Calculated properties

Formula, Space group, Case, Theory, Remark, Result
a 5-atom Al cluster on bare C54-TiSi2(001), -, "lowest form found, unreacted with the surface", PBEsol, "the same calculation in r2SCAN+rVV10 missed its lab check; rests on an intact structure that is metastable against reacting with the surface; the thin slab distorts; the surface is metastable, as it has a lower form", per-atom dissociation energy of the supported cluster into isolated adatoms 0.45 eV; E_(N−1) + E1 − EN (adsorbed clusters and isolated adatom) 0.48 eV
InGaZnO4, P2/m, "W on In's site, Ga and Zn ordered in rows, charge +2, spin 1/2, on the In site with 6 O at a mean 2.19 Å, about Ci symmetry, nucleus: Ga with 5 O at 1.86 to 2.11 Å, 3.64 Å from the atom with the most spin, mean of 2 alike", PBEsol on HSE06 geometries, sensitive to the k-mesh, ⁶⁹Ga quadrupolar coupling constant CQ 19.3 MHz; Voronoi spin population of the atom 0.002 electrons
bare monoclinic ZrO2(-111), -, "C atom (bonded to 3 H and N; one of 6 alike) of intact adsorbed ZrCp(NMe2)3, coverage 0.75 per nm²", PBEsol ΔSCF on r2SCAN+rVV10 geometries, not checked against measurements, shift in C 1s binding energy from that of C bonded to 3 H and N in tris(dimethylamido)cyclopentadienylzirconium vapour -0.25 eV
oxidative attack of HO₂⁻ on the Si–Si bond of the Si(SiH₃)F₂–SiH₃ cluster model of Si in water, -, "2 further explicit waters, etchant at 1 mol/L, multistep oxidation", r2SCAN-D4/SMD//B3LYP-D4, this method missed its lab check, "ΔG‡(25 °C, largest rise from reactants or any earlier minimum) 23.3 kJ/mol; log10 of the pseudo-first-order Eyring rate constant per bond in s⁻¹ at 25 °C and 1 mol/L etchant 8.7"
Sr₅Zr₄O₁₃ (Ruddlesden-Popper), -, stress-free, r2SCAN+rVV10, not checked against measurements, total energy minus that of 4 perovskite SrZrO₃ + 1 rock-salt SrO 128.5 meV per formula unit
α-cristobalite SiO₂(101) slab bearing 4.9 single silanols (≡Si-OH) per square nanometer of surface, -, "band of the Hf-O stretch of O bonded to Ge and Hf (mixed with the Ge-O stretch of O bonded to Ge and Hf; one mode per cell) at the reacting site after the step Ge-O-H* + HfCl4 → Ge-O-HfCl3* + HCl (earlier: GeCl4 binds at O-H and loses Cl as HCl, then H2O replaces the grafted group's Cl with OH, releasing HCl (three times)), 1.6 nm² cell", rev-vdW-DF2, not checked against measurements; the product may have lower forms, "infrared intensity I⊥ (per cell, field perpendicular to the surface plane) 19 km/mol"
zirconium boride (ZrB₂), P6/mmm, beryllium dopant on a boron site, r2SCAN, -, Bader charge on Be 1.25 e; Be magnetic moment 0 μ_B; defect relaxation volume 3.7 Å³; shortest beryllium-boron distance 1.90 Å
adlayer of CH₃CH(CH₂)CH₃ on Al/Cu-terminated η2-CuAl(001) (axes b < c < a), -, 1.23 nm² cell, optB88-vdW//rev-vdW-DF2, "not checked against measurements; the surface itself rearranges; a forced packing, past saturation", "average formation energy per adsorbed species at 6.5 per square nanometre, relative to CH₄ and H₂ in the gas phase 2.84 eV"
non-polar orthorhombic Hf₀.₇₅Zr₀.₂₅O₂ (space group Pbcn) doped with 3.12 cat.% Mg and charge-balanced by oxygen vacancies on 1.56% of oxygen sites, -, "stress-free, one quasi-random Hf23Zr8MgO63 cell", r2SCAN+rVV10, not checked against measurements, ΔE relative to the polar Pca2_1 phase 86.4 meV per formula unit
amorphous gallium-zinc oxide (1:5 Ga:Zn), -, "Zn atom (bonded to 4 O; 2.28 Å from the defect) at an O vacancy holding one H (charge +1; as H on metal; the missing O was bonded to 5 Zn; nearest metals Zn at 1.9 Å, Zn at 2.3 Å, Zn at 2.3 Å, Zn at 2.4 Å and Zn at 2.7 Å)", HSE06 on r2SCAN geometries, such values missed their lab check; a learned potential made the glass, ⁶⁷Zn quadrupole coupling C_Q (eQV_zz/h) 14.6 MHz
nitrided SiO2 on the polar faces of 4H-SiC, -, O atom (bonded to 3 Si at 1.72 to 1.83 Å; 4.4 Å from the defect's centre; 3.5 Å into the amorphous SiO2 from the interface at the C face (000-1) of 4H-SiC) at an O vacancy (charge +2; 4.3 Å into the amorphous SiO2 from the interface at the C face (000-1) of 4H-SiC) in a stack, r2SCAN ΔSCF on HSE06 geometries, atoms' shifts narrowly missed their lab check; one small model of the interface; atoms move off their sites, O 1s chemical shift from the average binding energy in the bulk-like region of the amorphous SiO₂ in the absence of the defect 3.24 eV
free-standing β-Ga₂O₃ (100) slab (C2/m phase) with 6 cation layers, -, "indexed on a 12.2 × 3.0 × 5.8 Å cell, 2×1 cell, bare, doped with 1 Si for Ga and 1 N for O per 35 Å² cell, dopants in the outermost cation layer", r2SCAN on r2SCAN+rVV10 geometries, not checked against measurements, "solution energy (taking up α-cristobalite and NH3 and giving off β-Ga2O3 and H2O) 2.364 eV per Si; vacuum-level step change ΔΔE_vac (doped minus undoped, dopant side minus opposite side) 0.61 eV"